Task: estimate the ωB97M-V//r²SCAN+rVV10 result for pentakis(dimethylamido)tantalum adsorbed on a full inhibitor layer of (dimethylamino)trimethylsilane (bound by SiMe3(NMe2) + H* → SiC3H9* + C2H7N; 0.7 per nm²) on amorphous SiO2 with a methylated surface, used as a model of SiOCH, having 2.8 Si-CH3 and 1.4 OH per square nanometer (1.45 nm² supercell) (remark: not checked against measurements; one patch of a glass that a learned potential made; the slab may have a lower form).
Answer: energy change on adsorption of the intact molecule (negative if bound) -0.93 eV